Crystal  Symmetry  Case  Functional  Shortest N-O interatomic distance [Å]  N offset from the closest perfect-lattice O position (a vacancy) [Å]  Distance from N to the nearest Ir vacancy [Å]
iridium oxide  No. 136  N bound to the Ir vacancy, N adjacent to 1 O, with O of the host shifted off the regular lattice sites  r2SCAN meta-GGA  1.20  0.07  2.0